Calculated properties

We ran PBEsol on hcp Ti (20-25)[1-210] symmetric tilt grain boundary (remark: not checked against measurements; may depend on the cell's size) and found that its work of separation, W_sep is 3.82 J/m².
We ran r2SCAN+rVV10//rev-vdW-DF2 on the reaction SiFN(CH3)2* → SiN(CH3)2* + F* on Si/Ti-terminated Ti5Si3(0001) (remark: not checked against measurements; run without spin, with rev-vdW-DF2's change with spin added; the program warned about an electronic state) and found that its energy of reaction with all species adsorbed separately is -0.72 eV.
We ran HSE06 on r2SCAN geometries on an In atom (bonded to 6 O; 3.48 Å from the defect) at interstitial H (charge +1; as a hydroxyl; nearest metals In at 2.6 Å, In at 2.6 Å, In at 2.9 Å, In at 3.4 Å and In at 3.5 Å) in amorphous indium zinc oxide with an atomic In:Zn ratio of 2:1 (remark: such values missed their lab check, which had only other elements; a learned potential made the glass) and found that its ¹¹⁵In quadrupolar coupling constant C_Q is 159 MHz.
When an O atom (neighbours Zn at 1.97 Å (which has 4 O), Zn at 2.01 Å (4 O), In at 2.09 Å (5 O), In at 2.24 Å (5 O); 2.53 Å from the defect) at an O vacancy with one H 2.4 Å away (charge -1; as H on metal; the missing O was bonded to 2 In and 2 Zn; the metals nearest to the vacant site are In at 1.8 Å, Zn at 2.2 Å, In at 2.4 Å, Zn at 2.4 Å and Zn at 3.5 Å) in amorphous indium zinc oxide with an atomic In:Zn ratio of 1:2 is calculated with LAK ΔSCF on r2SCAN geometries (remark: not checked against measurements; a learned potential made the glass; it may ionize in a larger cell; metals trap two of the electrons, and in HSE06 such forms are almost never as stable as charge +1; without the cell's charged background, about 0.2 eV higher per unit of positive charge), the O 1s binding energy relative to the average for oxygen in the defect-free film is 0.28 eV.
We ran LDA on r2SCAN+rVV10 geometries on a shorted capacitor of tetragonal (P4mm) PbTiO3 (001) on SrO-ended SrRuO3(001) and under Ag(001) (17 cation planes thick, ending in TiO2, cubic perovskite SrRuO3 and fcc Ag strained to fit the film, abrupt single-domain model, polarized away from the top interface) (remark: the same calculation in HSE06 missed its lab check; the top electrode is strained by up to 5.0%; sensitive to the k-mesh; carriers spilled into the film in r2SCAN+rVV10, so barriers and fields reflect a pinned band edge, not the interface) and found that its electron Schottky barrier height with polarization pointing away from the interface is 0.70 eV, its Schottky barrier for electrons ΦBn (P toward the contact) is -0.37 eV, its p-type SBH (polarization away from the interface) is 0.87 eV and its φBp at the interface where P points from the film into the electrode is 1.94 eV.
We ran LAK on r2SCAN geometries on a Ga atom (bonded to 4 O; 3.08 Å from the defect) at an O vacancy holding two H (charge 0; as two H on metals; the missing O was bonded to 2 In and 2 Ga; nearest metals Ga at 2.2 Å, In at 2.3 Å, In at 2.4 Å, Ga at 2.5 Å and In at 3.4 Å) in amorphous indium gallium zinc oxide with an atomic ratio of In:Ga:Zn = 2:3:1 (remark: such values missed their lab check; a learned potential made the glass) and found that its ⁷¹Ga C_Q is 13.0 MHz.
When Ta diffusion by exchange with a vacancy in RuSi (Pm-3m) (occupying the Ru lattice site, associated with a missing Ru atom) is calculated with PBEsol on r2SCAN geometries (remark: not checked against measurements), the vacancy–solute binding energy, positive for attraction is -0.05 eV.
When the reaction MoH2(EtCp)2* → MoH2(cyclo[C(CH2CH2)CHCHCHCH])(EtCp)* + H* on Mo(110) precovered with 9.1 O per nm² (1.75 nm² surface supercell) is calculated with harmonic transition-state theory on r2SCAN+rVV10//rev-vdW-DF2 (remark: the same calculation in rev-vdW-DF2 missed its lab check on clean surfaces' barriers; an adsorbate's ring lies on the surface, and has nearly left its metal; may be too fast, as any rise to the separated fragments isn't counted), the log10(kf/s⁻¹) at 200 °C is 2.0, the log10(kf/s⁻¹) at 300 °C is 3.7 and the log10(kf/s⁻¹) at 400 °C is 4.8.
We ran rev-vdW-DF2//r2SCAN+rVV10 on the reaction GeCl2(g) → GeCl2* (addition to dangling bonds; the Ge atom bridges the two sites) at the two atoms of one dimer (bare Ge and bare Ge) on otherwise Cl-covered Ge(001)-2×1 (2.56 nm² cell) (remark: not checked against measurements) and found that its reaction energy from separated reactants to product is -0.66 eV.
When interstitial Ni in rhombohedral Sb2Te3 is calculated with HSE06, the minimum Ni–Te interatomic distance in charge state +1 is 2.79 Å and the minimum Ni–Te interatomic distance in charge state 0 is 2.56 Å.
We ran r2SCAN with semicore states on an In atom (bonded to 6 O at 2.04 to 2.53 Å) in amorphous In-Ga-Zn oxide (In:Ga:Zn = 2:1:1) (defect-free, quenched sample 8) (remark: such values missed their lab check, which had only other elements; a learned potential made the glass) and found that its ¹¹⁵In quadrupolar coupling constant C_Q is -289 MHz.
When charge-compensated Pr-doped tetragonal HfO2 (P42/nmc) with Pr on 12.5% of cation sites and vacancies on 3.12% of O sites (stress-free, Hf28Pr4O62 SQS supercell, one configuration) is calculated with HSE06 on r2SCAN+rVV10 geometries (remark: not checked against measurements; the polar phase is strongly distorted; the tetragonal cell is distorted, and is tetragonal only on average; 4f levels left out), the HOMO energy relative to the polar Pca2_1 phase, anion-aligned is -0.10 eV and the conduction-band offset relative to the polar Pca21 phase (anion-aligned) is 0.10 eV.
We ran rev-vdW-DF2 with spin-orbit coupling on a bilayer of SnSSe (S-Sn-Se from the bottom) on HfSe2 in AbC BaC stacking (sites lettered from the bottom, anions in capitals, strained to a common lattice) (remark: not checked against measurements; rough, as the gap is nearly or fully closed) and found that its VBM at Γ relative to the vacuum level above is -5.351 eV, its proportion of the valence-band-edge state localised in layer 1 from the bottom is 100 %, its proportion of the valence-band-edge state localised in layer 2 from the bottom is 0.00 %, its CBM energy at the M point referenced to the top-surface vacuum level is -5.309 eV, its layer 1 character of the conduction-band minimum (bottom layer = 1) is 18 % and its layer 2 character of the conduction-band minimum (bottom layer = 1) is 82 %.
We ran HSE06 on interstitial Au in 3C-GaP (remark: a lower state may be missing; spin-orbit coupling matters here, and is left out; less sure for a partly filled d or f shell; this method missed its lab check) and found that its (+/-) transition level above the valence band is 1.55 eV and its (+/-) transition level below the conduction band is 0.71 eV.
When an O atom (bonded to 1 In, 1 Ga and 1 Zn; 3.78 Å from the defect) at an O vacancy (charge 0; the missing O was bonded to 1 In, 1 Ga and 1 Zn; nearest metals Zn at 1.6 Å, Ga at 1.6 Å, In at 2.2 Å, Ga at 3.2 Å and Ga at 3.7 Å) in amorphous indium gallium zinc oxide with an atomic ratio of In:Ga:Zn = 3:2:1 is calculated with HSE06 on r2SCAN geometries (remark: such values missed their lab check; a learned potential made the glass), the ¹⁷O quadrupole coupling constant (C_Q) is 5.02 MHz.
When the gas-phase abstraction Ti(CH3)2Cp2 + Cl → Ti(CH2)(CH3)Cp2 + HCl is calculated with ωB97M-V//ωB97X-D3(BJ), the Eckart-barrier tunneling enhancement factor at the highest saddle point at 100 °C is 1, the Eckart-barrier tunneling enhancement factor at the highest saddle point at 200 °C is 1, the Eckart-barrier tunneling enhancement factor at the highest saddle point at 300 °C is 1 and the Eckart-barrier tunneling enhancement factor at the highest saddle point at 400 °C is 1.